the splitting of surface-bound SiH<sub>3</sub>Cl into adsorbed SiH<sub>2</sub>Cl and one hydrogen adatom on the silicon-terminated (110) face of Mo<sub>3</sub>Si precovered with 5.9 iodine atoms per square nanometer (supercell area of 1.35 nm²) was studied in optB88-vdW//rev-vdW-DF2 (remark: the same calculation in rev-vdW-DF2 missed its lab check on clean surfaces' barriers; the layer rearranges into a higher form than its reference, and a lower one may exist; getting through the layer probably has a higher barrier), where its E<sub>a</sub> from the adsorbed reactant equals 0.93 eV, its reverse barrier referenced to the products adsorbed separately equals 0.17 eV and its transition-state energy relative to the gas-phase reactant equals 0.63 eV.